gas-phase dissociative electron attachment e⁻ + InMeF2 → InF2⁻ + CH3 | B2GP-PLYP-D3(BJ)//ωB97X-D3(BJ) (remark: not checked against measurements) | thermochemical threshold at 0 K -0.54 eV
gas-phase dissociative ionization e⁻ + Y(MeCp)3 → Y(MeCp)2 + MeCp⁺ + 2 e⁻ | PBE0-D3(BJ)//ωB97X-D3(BJ) (remark: not checked against measurements; a ground state's spin is unsure) | thermochemical threshold at 0 K 11.78 eV
reaction RuBr₂(g) + e⁻ → RuBr⁻(g) + Br(g) | ωB97M-V//ωB97X-D3(BJ) (remark: not checked against measurements) | thermochemical threshold at 0 K 1.82 eV
gas-phase ion-pair formation e⁻ + Si(NSi2H6) → Si⁻ + NSi2H6⁺ (rearranged) + e⁻ | B2GP-PLYP-D3(BJ)//ωB97X-D3(BJ) (remark: not checked against measurements) | thermochemical threshold at 0 K 9.02 eV
the gas-phase dissociative electron attachment e⁻ + InMe2(Me-amd) → InMe2⁻ + Me-amd, Me-amd: N,N'-dimethylacetamidinato | PBE0-D3(BJ)//ωB97X-D3(BJ) (remark: not checked against measurements) | thermochemical threshold at 0 K 2.32 eV
the gas-phase dissociative electron attachment e⁻ + GaMe(OH)2 → GaMe(OH) + OH⁻ | ωB97M-V//ωB97X-D3(BJ) (remark: not checked against measurements) | thermochemical threshold at 0 K 2.74 eV
the gas-phase dissociative ionization e⁻ + PH(OH) → PH + OH⁺ + 2 e⁻ | ωB97M-V//ωB97X-D3(BJ) (remark: not checked against measurements) | thermochemical threshold at 0 K 16.84 eV
gas-phase dissociative ionization e⁻ + AlCl2(OiPr) → AlCl(OiPr)⁺ (rearranged) + Cl + 2 e⁻ | r²SCAN-D4//ωB97X-D3(BJ) (remark: not checked against measurements) | thermochemical threshold at 0 K 12.06 eV
the gas-phase dissociative ionization e⁻ + YMe3 → YMe2 + CH3⁺ + 2 e⁻ | PBE0-D3(BJ)//ωB97X-D3(BJ) (remark: not checked against measurements) | thermochemical threshold at 0 K 12.68 eV
the gas-phase ion-pair formation e⁻ + Se(NEtMe)(OH) → Se(NEtMe)⁺ + OH⁻ + e⁻ | ωB97M-V//ωB97X-D3(BJ) (remark: not checked against measurements) | thermochemical threshold at 0 K 8.49 eV
gas-phase dissociative electron attachment e⁻ + B(OMe)3 → B(OMe)2 + OCH3⁻ | PBE0-D3(BJ)//ωB97X-D3(BJ) (remark: not checked against measurements) | thermochemical threshold at 0 K 4.11 eV
e + C₂H₃F → F + C₂H₃+ + 2e (dissociative ionization, gas phase), parent molecule: fluoroethylene | r²SCAN-D4//ωB97X-D3(BJ) | thermochemical threshold at 0 K 13.94 eV